DFT-LDA gives AgTl2TaO4 (Cm) a mean electron effective mass of 0.69 electron masses.
HSE predicts that YIr3B2 (P6/mmm) (remark: doubtful: it includes the strain energy of another functional's geometry) has a formation energy of -0.84 eV per atom.
optB88-vdW predicts that MgO2 (Immm) has a volume of 9.9 Å³ per atom.
PET-MAD-S 1.6 (machine-learned potential) gives ordered Sn1.5Ge1.5N4 (R-3m) (remark: without LO-TO splitting) a highest zone-center phonon frequency of 828 cm⁻¹.
r2SCAN+SOC predicts that Hf2VMo2 (R-3m) has a volume of 17.3 Å³ per atom.
r2SCAN+SOC gives Ba4P2O (Cmce) (+1% equibiaxial strain in (001), other strain components zero) an energy relative to the unstrained cell of 1.818 meV/atom and a mean in-plane stress, positive in tension of 0.894 GPa.
PET-OMat-S (machine-learned potential) predicts that Ba3S2Se (P-3m1) has a shear modulus (Hill average) of 22.95 GPa, a Young's modulus (Hill average) of 57.66 GPa, an elastic constant C11 of 68.11 GPa, an elastic constant C12 of 22.29 GPa, an elastic constant C13 of 27.98 GPa and an elastic constant C33 of 62.53 GPa.
TM gives Ba2Se2S (P-1) a hole mass (harmonic mean over directions) of 1.119 m_e.
GGA-PBEsol predicts that ordered InP0.4Sb0.6 (R3m) has a volume of 30.8 Å³ per atom.
r²SCAN predicts that SrSnF6 (Fm-3m) has a mean electron effective mass of 0.71 electron masses.
HSE gives La2MnO4 (I4/mmm) (remark: not the ground state) a formation energy of -2.99 eV per atom.
SevenNet-0 (machine-learned potential) gives CoNi2Ga3 (P4/mmm) (pressurized to 4 GPa) (remark: without LO-TO splitting) a highest zone-center phonon frequency of 234 cm⁻¹.